Computed values

pseudobrookite-type Ti$_{3}$O$_{5}$, (001) facet, 14.9 Å thick by PET-OMat-S (machine-learned potential) -> surface energy σ 1.0 J/m²
β-NaFeO2-type ZnGeN$_{2}$, (010) facet, 9.7 Å thick by DFT-PBEsol -> E$_{vac}$ − E$_{CBM}$ 4.5 eV
PdAs2 (space group I4/mmm), sheet, 5 layers by PBE+D3(BJ) (remark: doubtful) -> WF 4.0 eV
ScZnInO4 (space group R3m), neutral Zn interstitial, 28-atom cell, from the pure elements by DFT-PBEsol -> ΔE$_{f}$ 3.3 eV
Zn$_{2}$AsI (space group P3m1), (11$\bar{2}$0) facet, 8.3 Å thick by HSE06@PBE -> calculated bandgap 2.4 eV
intermetallic Fe$_{3}$Pt$_{2}$Pd$_{3}$Ni$_{4}$ (space group P2/m), Cu$_\text{Ni}$ (next to 4 Fe, 2 Ni, 3 Pd and 3 Pt), x_Cu = 25% by DFT-PBEsol -> DOS near E$_{F}$ (about ±0.4 eV) 0.914 states/eV per atom, spin polarisation of the electronic states near the Fermi level -53.71 %, net magnetic moment of the simulation cell (spin only) 13.11 μ_B, maximum local spin moment 3.122 μ_B
Zn4Se3S (space group P-43m) by PET-OMat-S (machine-learned potential) -> volume 23 A^3/atom
TiSiC2 (space group R3m) by MACE-MPA-0 (machine-learned potential) -> elastic modulus C$_{44}$ 57.39 GPa, Poisson's ratio (Voigt–Reuss–Hill average) 0.333